Calculated properties

At the PBEsol+SOC level, Hf2ZrTiN4 (Pmmm, no. 47) shows a computed VBM–CBM gap of 0.00 eV.
According to MS1, Sr2AlNbO6 (I4/m) (remark: doubtful) has a me* of 0.94 m_0.
According to GGA-PBEsol, pseudocubic Si3P4 (P-43m) (-0.75% biaxial strain in the (110) plane) (remark: doubtful: the gap is so narrow that the bands may be crossed or inverted) has a computed VBM–CBM gap of 0.07 eV.
According to r²SCAN, Cs3AuBr2 (Immm, no. 71) has a mean electronic dielectric constant ε∞ of 2.786 and an isotropically averaged refractive index n(λ → ∞) of 1.669.
According to PET-OMAD-S (machine-learned potential), LuIn4GaN6 (C2/m, no. 12) has a polycrystalline shear modulus in the Voigt-Reuss-Hill approximation of 95.79 GPa, a Young's modulus (Voigt–Reuss–Hill average) of 243.9 GPa, a VRH Poisson's ratio of 0.273, a longitudinal sound velocity vl (polycrystalline) of 5.848 km s⁻¹, a transverse wave speed cT in a polycrystalline solid of 3.266 km s⁻¹ and a θD from the mean sound velocity of 471.0 K.
At the r2SCAN-L level, ZnYSn2 (P4/mmm, no. 123) shows a formation energy per atom of -0.37 eV per atom.
According to GGA-PBEsol, Mg2TiO4 (magnesium orthotitanate) (P-3m1, no. 164) (shear strain of +1.5% between the [1-100] and [0001] directions) has a lowest q = 0 optical phonon frequency ν_opt (minus sign if imaginary) of 89.85 1/cm, a mean electronic dielectric constant ε∞ of 3.513 and an isotropically averaged refractive index n(λ → ∞) of 1.874. When unstrained Mg2TiO4 (cubic, Fd-3m) is measured, the refractive index is 1.959 (at 589 nm).
According to GGA-PBEsol, In3GaP2Sb2 (Pmm2) has a θD from the mean sound velocity of 243.3 K.